We ran HSE06 (relaxed in HSE06) on low-density amorphous InGaZnO4 (mass density 4.75 g/cm³) containing an H_i defect (N = 168 atoms, sample 3, EF − E_CBM = 0, with respect to ½H2) (remark: a learned potential made the glass; the activation energy is too high, to judge by measurements) and found that its formation energy of the most stable site plus percolation barrier for migration, charge +1 is 0.67 eV.